Compound  Case  Method  Remark  C_Q(¹⁷O) [MHz]
amorphous InGaZnO4 of low density (4.75 g/cm³)  O atom (bonded to 3 In and 1 Ga; 3.03 Å from the defect) at an O vacancy (charge +2; the missing O was bonded to 3 In and 1 Ga; nearest metals In at 2.4 Å, In at 2.6 Å, Ga at 2.7 Å, In at 3.0 Å and Zn at 3.6 Å)  HSE06 on r2SCAN geometries  such values missed their lab check; a learned potential made the glass; the structure isn't a minimum in HSE06; includes a lasting rearrangement of the glass; the sign means little, as η is near 1  -3.05